{"compound": "stannite Cu2CdSiTe4", "system": "at p = 4 GPa", "method": "PBEsol", "ΔV/V0 [%]": -5.903}
{"compound": "TiTaSi2", "space_group": "Pmm2", "method": "r2SCAN", "density of states within about 0.2 eV of the Fermi energy [states/eV per atom]": 0.486}
{"compound": "SnS2", "space_group": "I-42d", "method": "PBEsol", "reciprocal of the direction-averaged inverse hole effective mass [m0]": 0.557, "polycrystalline shear modulus in the Voigt-Reuss-Hill approximation [GPa]": 7.21, "Hill-averaged Young's modulus [GPa]": 18.09, "elastic stiffness coefficient c11 [GPa]": 22.69, "elastic stiffness coefficient c12 [GPa]": 1.01}
{"compound": "K2Hf2O5", "space_group": "Pnna", "system": "-1.5% equibiaxial strain in (001)", "method": "PBEsol", "calculated smallest valence-to-conduction band gap at the same k-point [eV]": 4.474}